Computed values

Task: estimate the HSE06 hybrid DFT result for VNi2Al (P4/mmm).
Answer: electronic density of states near the Fermi level (within about 0.4 eV) 0.611 states/eV per atom

Task: estimate the rev-vdW-DF2 result for monoclinic Bi2SSeCl2 (Cm).
Answer: mean atomic volume 28.9 Å³ per atom

Task: estimate the r2SCAN meta-GGA result for a neutral In vacancy (site 1 of 2) in CdIn2SeTe3 (P1) (35-atom cell, from the pure elements).
Answer: E_f 3.44 eV

Task: estimate the vdW-DF2 result for rhombohedral MnPdS2 (R-3m).
Answer: magnetization M 0.71 μB per atom

Task: estimate the DFT (PBEsol) result for a (11-20)-cut slab of Co2Ni7 (roughly 8 Å in thickness, a {211} face of the cubic parent, outermost nickel substituted with iron).
Answer: avg. NN distance rNN 2.390 Å, geometric thickness (center to center of the outermost atoms) 7.601 Å and nearest-neighbor distance between a substituted site and the rest of the film 2.359 Å

Task: estimate the optB86b-vdW result for a N-on-O substitution (N_O) (site 1 of 3) in monoclinic tribarium tungstate (Ba3WO6) (P21/c) (N doping level: 8.33%).
Answer: computed energy separation between the highest filled and lowest empty states 0.816 eV

Task: estimate the r2SCAN meta-GGA result for orthorhombic Ni5B3 (Fmmm).
Answer: electronic density of states near the Fermi level (within about 0.4 eV) 0.469 states/eV per atom

Task: estimate the DD-r²SCANH result for Cd substituting for Zn in Sr2ZnO2I2 (C2/m) (1 in 6).
Answer: computed largest eigenvalue gap in the neighborhood of the Fermi level 5.349 eV and computed energy separation between the highest filled and lowest empty states 5.349 eV

Task: estimate the HSE06 hybrid DFT result for triclinic BaSnNb2O8 (P-1).
Answer: computed largest eigenvalue gap in the neighborhood of the Fermi level 5.908 eV and computed energy separation between the highest filled and lowest empty states 5.908 eV

Q: What does rVV10 give for a nanosheet of monoclinic NbMoSe4 (C2/m) (3 layers thick)?
A: The electronic density of states near the Fermi level (within about 0.2 eV) is 0.665 states/eV per atom.

Q: What does DFT (PBEsol) give for an Ir-on-Nb substitution (Ir_Nb) in hexagonal Nb3S4 (P63/m) (1 in every 12 substituted)?
A: The electronic density of states near the Fermi level (within about 0.4 eV) is 0.420 states/eV per atom.

Task: estimate the mBEEF result for the (100) facet of tetragonal TaSiP (P4/nmm) (8.5 Å thick film).
Answer: electronic density of states near the Fermi level (within about 0.2 eV) 0.386 states/eV per atom

Task: estimate the vdW-DF3-opt2 result for the (110) facet of tetragonal Sc3Ru2Ni (P4/mmm) (6.7 Å thick film).
Answer: work function Φ 4.34 eV

Q: What does PBEsol+DMFT give for β-molybdenum diboride?
A: The largest long-lived d-shell local moment in the paramagnetic state is 0.095 Bohr magnetons and the maximum equal-time d-shell moment is 1.721 Bohr magnetons.

Q: What does HSE06 hybrid DFT give for the (001) facet of orthorhombic TaAsTe (Immm) (12.9 Å thick film) (remark: doubtful)?
A: The electronic density of states near the Fermi level (within about 0.2 eV) is 0.473 states/eV per atom.

Q: What does DFT (PBEsol) give for orthorhombic BaMnRhAsP (C2221)?
A: The average distance from As to its 4 nearest neighbors is 2.383 Å.

Q: What does r2SCAN meta-GGA give for monoclinic Ca4PdIn (C2/c)?
A: The mean atomic volume is 30.5 Å³ per atom.

Q: What does SevenNet-0+D3(BJ) (machine-learned potential) give for the (010) facet of β-RbCO2 (16.9 Å thick film)?
A: The surface formation energy is 1.22 J/m2.

Task: estimate the DFT (PBEsol) result for triclinic Hf3Se4 (P-1).
Answer: mean atomic volume 21.1 Å³ per atom

Q: What does DFT-LDA give for BaMgBiF (P4/nmm)?
A: The me* is 0.35 mₑ.

Task: estimate the r²SCAN+D3(BJ) result for Ge substituting for In (site 2 of 2) in monoclinic InVO4 (C2/m) (1 in 4).
Answer: energy of substitution 2.02 eV

Q: What does MACE-MPA-0 (machine-learned potential) give for cubic ScHfRhCo (F-43m)?
A: The bulk modulus is 147 GPa.

Task: estimate the DFT (PBEsol) result for the (010) surface of Ag2CuAl4 (Imm2) (5.8 Å film) (remark: doubtful: the cell's symmetry or starting geometry may have kept it from a lower structure).
Answer: surface formation energy 1.21 J/m2

Q: What does DFT (PBEsol) give for the (101) facet of tetragonal Ti2Ru3Ga (P4/mmm) (11.5 Å thick film)?
A: The electronic density of states near the Fermi level (within about 0.2 eV) is 0.516 states/eV per atom.